Computed values

r²SCAN+rVV10 predicts that HfO₂:Mg (Pca2₁, 3.12% cation-site substitution, 1.56% of O sites vacant for charge balance) ((001)-oriented film at +3% biaxial strain, single Hf₃₁MgO₆₃ special quasirandom structure) has a mean Z* of Mg of 2.23 e, a mean Z* of Hf of 5.16 e and a mean Z* of O of -2.57 e.
ωB97M-V/SMD//B3LYP-D4 predicts that the aqueous cleavage of the Sn-O bond of Sn(CH3)(OH)2-OSn(OH)2CH3 (a cluster model of a tin-oxo resist) by H2O2 (keeping its O-O bond) (3 added explicit waters, c(etchant) = 1 mol/L, via initial addition of the new group to the metal) (remark: this method missed its lab check; includes the metal's uptake of water; the metal may hold too few waters; forms with a further bridge, which can be much lower, were left out) has a ΔE_elec of the product complex vs. separated reactants of -62.9 kJ/mol.